First-principles data

## PtAu [P4/nmm, no. 129], neutral Pt-site vacancy (V_Pt), 36-atom cell
HSE06 results
density of states within about 0.4 eV of the Fermi level: 0.556 states/eV per atom

## Zr5Ti2N7 [I4/mmm, no. 139], Ta at the Zr position (Ta_Zr) (site 2 of 3), 20% Ta
PBEsol results
density of states within about 0.4 eV of the Fermi level: 0.403 states/eV per atom